## bare Ir(111), ordered monolayer of the amine C10H6F17N (R-NH2 → RNH2*, R = 1H,1H,2H,2H-perfluorodecyl), 2.62 molecules per nm², 1 per cell
rev-vdW-DF2 results
remark: this kind of calculation missed its lab check; such tilts were far too large
inclination of the molecular tails to the surface normal: 50 °

## unmodified platinum (111), ordered monolayer of the thiol C12H23F3S (R-SH → RS* + ½ H2, R = 12,12,12-trifluorododecyl), 3.75 molecules per nm², 1 per cell
rev-vdW-DF2 results
remark: this kind of calculation missed its lab check; such tilts were far too large
inclination of the molecular tails to the surface normal: 47 °